DFT results

Tl₂TiSi₃O₉ (P6₃/m) by DFT (r2SCAN) → 6s orbital population per Tl atom (occupied states) 1.9, DOS-weighted average of E − E_VBM over occupied Tl 6s states -2.66 eV, 6p orbital population per Tl atom (occupied states) 0.5, DOS-weighted average of E − E_VBM over occupied Tl 6p states -3.07 eV, 3d orbital population per Ti atom (occupied states) 1.9, DOS-weighted average of E − E_VBM over occupied Ti 3d states -3.67 eV
Cs₂SiO₂(OH)₂ (P1̄) by DFT (r2SCAN) → 5p orbital population per Cs atom (occupied states) 5.9, DOS-weighted average of E − E_VBM over occupied Cs 5p states -7.00 eV, 1s orbital population per H atom (occupied states) 0.3, DOS-weighted average of E − E_VBM over occupied H 1s states -6.32 eV, 3p orbital population per Si atom (occupied states) 1.0, DOS-weighted average of E − E_VBM over occupied Si 3p states -3.69 eV
Er3CuSnS7 (P63) by DFT (r2SCAN) → 3p orbital population per S atom (occupied states) 4.7, DOS-weighted average of E − E_VBM over occupied S 3p states -2.73 eV
ScPt₂In (Fm3̄m) by DFT (r2SCAN) → 5p orbital population per In atom (occupied states) 2.4, mean energy of the filled indium 5p states measured from the Fermi level -3.91 eV
La₂Au₁₂Si₇ (P3̄) by DFT (r2SCAN) → 3p orbital population per Si atom (occupied states) 3.0, mean energy of the filled silicon 3p states measured from the Fermi level -4.19 eV
Ba₃Rh₂RuO₉ (R3m) by DFT (r2SCAN) → 2p orbital population per O atom (occupied states) 5.0, DOS-weighted average of E − E_VBM over occupied O 2p states -3.58 eV
Y₂RhPd (Fm3̄m) by DFT (r2SCAN) → 4d orbital population per Y atom (occupied states) 2.0, mean energy of the filled yttrium 4d states measured from the Fermi level -2.53 eV, 4d orbital population per Rh atom (occupied states) 8.4, mean energy of the filled rhodium 4d states measured from the Fermi level -2.38 eV, 4d orbital population per Pd atom (occupied states) 9.3, mean energy of the filled palladium 4d states measured from the Fermi level -3.52 eV
V₁₂GaSn₃ (Pmmm) by DFT (r2SCAN) → 5s orbital population per Sn atom (occupied states) 1.3, mean energy of the filled tin 5s states measured from the Fermi level -8.61 eV, 5p orbital population per Sn atom (occupied states) 3.3, mean energy of the filled tin 5p states measured from the Fermi level -3.43 eV
V₃W₄Mo₄ (C2/m) by DFT (r2SCAN) → 3d orbital population per V atom (occupied states) 3.9, mean energy of the filled vanadium 3d states measured from the Fermi level -1.70 eV, 5d orbital population per W atom (occupied states) 4.9, mean energy of the filled tungsten 5d states measured from the Fermi level -2.74 eV, 4d orbital population per Mo atom (occupied states) 5.3, mean energy of the filled molybdenum 4d states measured from the Fermi level -2.66 eV
Hf₃TiRh₂ (P4/mmm) by DFT (r2SCAN) → 5d orbital population per Hf atom (occupied states) 2.9, mean energy of the filled hafnium 5d states measured from the Fermi level -2.52 eV, 3d orbital population per Ti atom (occupied states) 2.9, mean energy of the filled titanium 3d states measured from the Fermi level -1.20 eV, 4d orbital population per Rh atom (occupied states) 8.3, mean energy of the filled rhodium 4d states measured from the Fermi level -3.34 eV
Sc₂AuGe (P2₁/m) by DFT (r2SCAN) → 4p orbital population per Ge atom (occupied states) 3.5, mean energy of the filled germanium 4p states measured from the Fermi level -2.66 eV
Ti₂Rh₃Ir₃ (Pmmm) by DFT (r2SCAN) → 3d orbital population per Ti atom (occupied states) 2.8, mean energy of the filled titanium 3d states measured from the Fermi level -2.48 eV, 4d orbital population per Rh atom (occupied states) 8.2, mean energy of the filled rhodium 4d states measured from the Fermi level -2.92 eV, 5d orbital population per Ir atom (occupied states) 7.9, mean energy of the filled iridium 5d states measured from the Fermi level -3.21 eV
HfMnFe₄ (F4̄3m) by DFT (r2SCAN) → 5d orbital population per Hf atom (occupied states) 3.3, mean energy of the filled hafnium 5d states measured from the Fermi level -1.99 eV, 3d orbital population per Mn atom (occupied states) 5.7, mean energy of the filled manganese 3d states measured from the Fermi level -1.90 eV, 3d orbital population per Fe atom (occupied states) 6.8, mean energy of the filled iron 3d states measured from the Fermi level -1.98 eV
Ag₂FeF₅ (Immm) by r2SCAN+U → 4d orbital population per Ag atom (occupied states) 9.9, DOS-weighted average of E − E_VBM over occupied Ag 4d states -1.09 eV, 3d orbital population per Fe atom (occupied states) 5.5, DOS-weighted average of E − E_VBM over occupied Fe 3d states -6.76 eV, 2p orbital population per F atom (occupied states) 5.7, DOS-weighted average of E − E_VBM over occupied F 2p states -4.22 eV
Sc6P5Se (C2/m) by DFT (r2SCAN) → 3d orbital population per Sc atom (occupied states) 1.8, mean energy of the filled scandium 3d states measured from the Fermi level -3.18 eV, 3p orbital population per P atom (occupied states) 4.1, mean energy of the filled phosphorus 3p states measured from the Fermi level -3.10 eV, 4p orbital population per Se atom (occupied states) 4.7, mean energy of the filled selenium 4p states measured from the Fermi level -4.48 eV
SrIr₄In₂Ge₄ (I4̄2m) by DFT (r2SCAN) → 5d orbital population per Ir atom (occupied states) 8.1, DOS-weighted average of E − E_VBM over occupied Ir 5d states -3.15 eV, 5s orbital population per In atom (occupied states) 1.3, DOS-weighted average of E − E_VBM over occupied In 5s states -5.56 eV, 5p orbital population per In atom (occupied states) 1.9, DOS-weighted average of E − E_VBM over occupied In 5p states -3.83 eV